Calculated properties

Task: estimate the r2SCAN meta-GGA result for Sr2MnN3 in Cmce.
Answer: total magnetic moment per atom 0.00 Bohr magnetons per atom

Q: What does r2SCAN meta-GGA give for SrNb4O11 in P6322, no. 182?
A: The Vzz at the Sr nucleus is -1.76 ×10²¹ V/m², the EFG asymmetry (Sr) is 0.00, the magnitude of the Sr quadrupole coupling constant is 13.0 MHz and the highest-frequency Sr NQR line is 2.16 MHz.